crystal, space group, theory, remark, result
Ta2BP, P63/mmc, PET-OMAD-S (machine-learned potential), without LO-TO splitting, highest phonon wavenumber at q = 0 (without LO–TO splitting) 667 cm-1
Co4 Hf1 Rh1, "F-43m, cubic", PBEsol, without LO-TO splitting, highest phonon wavenumber at q = 0 (without LO–TO splitting) 360 cm-1
BaHfSb2, R-3m, PBEsol, -, bulk elastic modulus 55 GPa
Cu2 Ga1 Mn1, "P4/mmm, tetragonal", PBEsol, not the ground state, average volume per atom 12.1 A^3/atom